Simulation summary

With r2SCAN+rVV10, we obtain for the (11-20) surface of Ti4CrFe2Ni (R3m) (8.5 Å film) (remark: doubtful) a D(E) averaged from about 0.2 eV below to about 0.2 eV above E$_F$ of 1.025 states/eV per atom.
With r2SCAN meta-GGA, we obtain for body-centered cubic molybdenum(110) surface (t$_{film}$ = 11.1 Å) a D(E) averaged from about 0.2 eV below to about 0.2 eV above E$_F$ of 0.736 states/eV per atom.
With WC, we obtain for CsCl-type iron rhodium(110) surface (t$_{film}$ = 12.6 Å) a D(E) averaged from about 0.2 eV below to about 0.2 eV above E$_F$ of 0.943 states/eV per atom, a spin polarization around the Fermi energy of -61.71 % and a maximum local spin moment of 3.199 μ_B.
Calculations on orthorhombic PdPtSi$_2$(010) surface (Pmn2$_1$, No. 31) (t$_{film}$ = 11.1 Å) with r2SCAN meta-GGA yield a D(E) averaged from about 0.2 eV below to about 0.2 eV above E$_F$ of 0.279 states/eV per atom.